bare Si(100) p(2×2) surface with tilted dimers, N atom (bonded to 3 H, and to Si of the surface) of intact adsorbed NH3, adsorbed at an areal density of 0.85/nm²
functional: r²SCAN+rVV10
N-H bond distance: 1.02 angstrom
N–Si bond length to the surface: 1.95 angstrom
height relative to the topmost heavy atom of the surface before adsorption: 1.2 angstrom

gaseous 4-methylamino-3-penten-2-one (Hacnac), N atom (bonded to H and 2 C; donating an H bond to O), free gas-phase molecule
functional: r²SCAN+rVV10
N-H bond distance: 1.03 angstrom
shortest N–C bond: 1.34 angstrom
largest bonded N–C distance: 1.44 angstrom
H···acceptor distance of the hydrogen bond donated to O: 1.74 angstrom

NH2- and NH-covered beta-phase Si3N4(0001) (6.0 and 6.0 per nm², respectively), surface N atom (bonded to 2 H and Si; accepting an H bond from N; level with the surface's top heavy atom; one of 9 alike)
functional: r²SCAN+rVV10
N-H bond distance: 1.01 angstrom
N-Si bond distance: 1.73 angstrom
H-bond distance as acceptor, measured to the H on the donor N: 2.24 angstrom

ZrO2(-111) (monoclinic, hydroxylated, bridging OH at 4.5 nm⁻²), N atom (in C12H33HfN4; bonded to H, 2 C and Hf; donating an H bond to O) of reacted Hf(NEtMe)4 (turned into C12H33HfN4 (with H from the slab, on O and Zr)), adsorbed at an areal density of 0.75/nm²
functional: r²SCAN+rVV10
remark: other products may be lower
N-H bond distance: 1.04 angstrom
shortest N–C bond: 1.47 angstrom
largest bonded N–C distance: 1.49 angstrom
N-Hf bond distance: 2.47 angstrom
H···acceptor distance of the hydrogen bond donated to O: 1.67 angstrom
height relative to the topmost heavy atom of the surface before adsorption: 2.2 angstrom

surface of dried amorphous SiO2, with exposed Si atoms under strain and 1.4 free OH per square nanometre, N atom (bonded to H and 2 C, and to Si of the surface) of intact adsorbed HNMe2, adsorbed at an areal density of 0.69/nm²
functional: r²SCAN+rVV10
remark: one small patch, and a learned potential made the glass; the surface is metastable, as it has a lower form
N-H bond distance: 1.02 angstrom
N-C bond distance: 1.49 angstrom
N–Si bond length to the surface: 1.90 angstrom
height relative to the topmost heavy atom of the surface before adsorption: 0.3 angstrom

Si2N2O (Cmc21), N on O's site next to interstitial H, charge 0, Cs symmetry
functional: DFT-r2SCAN
N-H bond distance at the defect site: 1.014 angstrom
net μ_spin: 0 μB

NH2/NH3-terminated AlN(0001) (3:1, one adsorbate on each top Al atom), surface N atom (bonded to 2 H and N; accepting an H bond from N, donating an H bond to F; 1.1 Å above the adsorbate-free surface's top heavy atom) beside reacted F2 (split into HF (with H from the slab, with no bond to the surface) and F (on Al)), adsorbed at an areal density of 1.00/nm²
functional: r²SCAN+rVV10
remark: the slab has an unscreened polarization field; other products may be lower
N-H bond distance: 1.01 angstrom
nitrogen–nitrogen bond length: 1.45 angstrom
H···acceptor distance of the hydrogen bond donated to F: 1.96 angstrom
H-bond distance as acceptor, measured to the H on the donor N: 2.00 angstrom